First-principles data

(11-20)-oriented AsBGaSb surface (R3m), slab thickness = 3.8 Å by PBEsol -> conduction band minimum below the vacuum level 4.11 eV
ordered In0.6Ga0.4 (I4/mmm) by LDA (remark: doubtful) -> near-Fermi-level density of states (DOS, window half-width ≈ 0.4 eV) 0.377 states/eV per atom
(0001)-oriented α-quartz silicon dioxide surface (P3121), slab thickness = 5.5 Å by HSE06@PBE -> theoretical band gap Eg 5.40 eV; vs experiment: bulk SiO2 (α-quartz, P3121): band gap = 8.9 eV
CoPtSi2 (Pmc21), (010) surface, 17.7 Å film by PBE (remark: doubtful: it includes the strain energy of another functional's geometry) -> surface energy per unit area 2.13 J/m^2
GeSSnTe (R3m), Sb substituting for Te, 1-in-7 replacement by LAK -> theoretical max. energy gap near EF 0.364 eV, theoretical HOMO-LUMO gap 0.000 eV
(110)-oriented chalcopyrite copper aluminium diselenide surface, slab thickness = 8.0 Å by PBE -> ⟨dNN⟩ 2.374 angstrom, slab thickness d between the centres of the outermost atoms 6.798 angstrom, smallest interatomic separation 2.322 angstrom
(010)-oriented AlAs2In2P surface (Cm), slab thickness = 8.2 Å by HSE06@PBE -> conduction band minimum below the vacuum level 3.64 eV
AuCuSn2 (Imm2), (010) surface, 15.7 Å film by LDA -> near-Fermi-level density of states (DOS, window half-width ≈ 0.2 eV) 0.494 states/eV per atom
C3Nb2Ta (P2/m), Bi substituting for Ta, 1-in-4 replacement by PBEsol -> near-Fermi-level density of states (DOS, window half-width ≈ 0.4 eV) 0.325 states/eV per atom
SrHfRu4Si4 (C2/m), (010) surface, 4.1 Å film by PBEsol -> ⟨dNN⟩ 2.418 angstrom, slab thickness d between the centres of the outermost atoms 2.636 angstrom, smallest interatomic separation 2.293 angstrom
Ga4SSe2Te (P3m1), I substituting for S, 1-in-4 replacement by PBE+D3(BJ) (remark: doubtful) -> energy of substitution 1.17 eV
(110)-oriented B2 nickel monoaluminide surface (Pm-3m), slab thickness = 12.3 Å by r2SCAN -> near-Fermi-level density of states (DOS, window half-width ≈ 0.2 eV) 0.477 states/eV per atom